Simulation summary

Calculations on a Zn atom (bonded to 6 O at 1.96 to 2.44 Å) in a-InGaZnO₄ (cooling rate 270 K/ps) (melt-quench model no. 7, without defects) with LAK on r2SCAN geometries (remark: such values missed their lab check; a learned potential made the glass) yield a quadrupole coupling C_Q of ⁶⁷Zn of -19.5 MHz.
With transition-state theory on HSE06-D3(BJ)//r2SCAN+rVV10, we obtain for the reaction O-H* + SiMe2(tBu)(NMe2) → O-SiMe2(tBu)* + HNMe2 (SiMe2(tBu)(NMe2) = (tert-butyl)(dimethylamino)dimethylsilane) on methyl-terminated amorphous SiO₂ with residual OH (2.8 Si-CH₃ and 1.4 OH per nm²), a model of SiOCH (1.45 nm² surface unit cell, gas-phase pressure of 10 Pa) (remark: r2SCAN+rVV10 missed its lab check on sticking probabilities; one patch of a glass that a learned potential made; the slab may have a lower form) a log10 of the net rate per site in s⁻¹, ignoring competing reactions (150 °C) of -2.3, a log10 of the net rate per site in s⁻¹, ignoring competing reactions (250 °C) of -2.5, a log10 of the net rate per site in s⁻¹, ignoring competing reactions (350 °C) of -2.7 and a log10 of the net rate per site in s⁻¹, ignoring competing reactions (450 °C) of -2.8.
Calculations on Ru(dmbd)(CO)3 adsorbed on Ru(10-15) (dmbd: 2,3-dimethylbutadiene) with detailed balance with unit sticking on RPBE//rev-vdW-DF2 (remark: the same calculation in rev-vdW-DF2 missed its lab check on binding energies) yield a log10 of the desorption rate constant in s⁻¹ (200 °C) of 6.2, a log10 of the desorption rate constant in s⁻¹ (300 °C) of 8.8 and a log10 of the desorption rate constant in s⁻¹ (400 °C) of 10.5.
Calculations on an O atom (bonded to H and C, and to Hf of the surface; donating an H bond to O) of intact adsorbed MeOH on bare monoclinic-phase HfO₂ (1̄11) substrate (adsorbate coverage of 0.76 per nm²) with HSE06 ΔSCF on r2SCAN+rVV10 geometries (remark: its lab check passed, but had no case like this) yield a core-level O 1s binding energy (from the vacuum level of the adsorbate-free surface, calibrated to one measured line) of 537.88 eV and a core-level O 1s binding-energy shift (relative to the substrate's own line) of 2.39 eV.